Simulation summary

Formula  Case  Theory  Shortest S-Cu bond length between adsorbate and surface [Å]
Cu(111) with adsorbed SF₄ and no other surface species or termination layer  coverage 1.14 × 10¹⁴ cm⁻², molecular state  rev-vdW-DF2  2.50